Calculated properties

zinc-blende Ge0.5Si0.5, silicon-site silver (Ag_{Si}), with the pure elements as reservoirs by HSE06 hybrid DFT (remark: not checked against measurements) => formation energy with Fermi level in mid gap 2.57 eV, most stable charge with Fermi level in mid gap 0.00 e, formation energy with Fermi level at valence band top (charge +1) 2.33 eV, formation energy with Fermi level at valence band top (charge 0) 2.57 eV, formation energy with Fermi level at valence band top (charge -1) 3.18 eV, formation energy with Fermi level at valence band top (charge -2) 4.13 eV